Computed values

orthorhombic Sc6Pt5 [Immm], (013) surface plane
functional: r2SCAN+rVV10
work function: 3.33 eV

RuIr5 [Cmmm], (131) surface
functional: r²SCAN
work function: 5.45 eV

orthorhombic Cu3Pb [Pmmn], (001) surface plane
functional: r²SCAN
work function: 4.14 eV

hexagonal Ho5Tl4 [P6_3/mcm], (11-22) surface plane
functional: GGA-PBEsol
work function: 3.67 eV